B3LYP-D4/C-PCM with 12 explicit outer waters predicts that [Hf(C2H2O3)(OH)4]2- in aqueous media (octahedral, singlet, ligand bound by 1 alcohol O and 1 carboxyl O; ligand, in any protonation state: glycolate) has a ⟨r(Hf–O_alc)⟩ of 2.126 Å, a d_av(Hf–O_carboxyl) of 2.224 Å, an average Hf–OH bond length of 2.090 Å, a number of H-bonds donated by the solute to the outer waters of 3 and a number of hydrogen bonds accepted from outer-sphere water molecules of 10.